Calculated properties

## CuSb6O8(SO4)2(001) slab (space group P-1), top layer O, then O and S, from the bulk band edges
HSE06 results
valence band maximum below the vacuum level: 7.68 eV

## C4H14Br4N2Pb(112) slab (space group P-1), top layer 2 Br, then H7Br, from the bulk band edges
HSE06 results
valence band maximum below the vacuum level: 6.18 eV

## orthorhombic GeS, Ga_Ge defect
r²SCAN+rVV10 with HSE06 band edges results
(+1/0) CTL above the VBM: 0.34 eV
(+1/0) CTL below the CBM: 1.35 eV
(0/-1) CTL above the VBM: 0.64 eV
(0/-1) CTL below the CBM: 1.05 eV

## InAlO3 (space group P63/mmc), V_O defect, site 4f at 1/3 2/3 0.09
DD-RSH-CAM results
remark: further charges may be stable
(+2/+1) CTL above the VBM: 3.54 eV
(+2/+1) CTL below the CBM: 2.00 eV
(+1/0) CTL above the VBM: 3.83 eV
(+1/0) CTL below the CBM: 1.72 eV

## Mg2Al2Se5 (space group P-3m1), Li_Mg defect
r²SCAN+rVV10 with HSE06 band edges results
remark: further charges may be stable
number of singly occupied orbitals in the 0 charge state: 1
number of singly occupied orbitals in the -1 charge state: 0.00

## Ba3NF3 (space group P21/m), V_N defect
HSE06 results
remark: further charges may be stable
(+3/+2) CTL above the VBM: 0.09 eV
(+3/+2) CTL below the CBM: 2.19 eV
(+2/+1) CTL above the VBM: 1.44 eV
(+2/+1) CTL below the CBM: 0.84 eV

## rutile GeO2 (space group P42/mnm), N_O–Si_Ge center
HSE06 results
remark: N_O–Si_Ge(+5) may not be converged; shallow levels aren't counted
maximum stable defect charge q: 5 e

## RbBaScSi3O9 (space group P21/c), V_Rb defect, in the growth that favours it most
r²SCAN with HSE06 band edges results
remark: further charges may be stable
E_f(q = 0, E_F = E_VBM): 1.73 eV
E_f(q = -1, E_F = E_VBM): 3.28 eV

## wurtzite GaN (space group P63mc), As_N–Si_Ga center
r2SCAN results
pair binding energy (positive = bound) for (As_N–Si_Ga)⁺¹ formed from As_N⁰ + Si_Ga⁺¹: -0.08 eV

## beta-Ta(001) slab (space group P42/mnm), top layer a half layer of Ta, then 11 Ta
r2SCAN results
azimuthally averaged tensile surface stress: 3.0 N/m

## Zn3BeO4(010) slab (space group Pmn21), top layer Zn2O2, then BeO
r2SCAN results
γ_surf: 1.25 J/m^2

## BaSrMnWO6(100) slab (space group F-43m), top layer MnWO4, then O, from the bulk band edges
HSE06 results
electron affinity (EA): 2.70 eV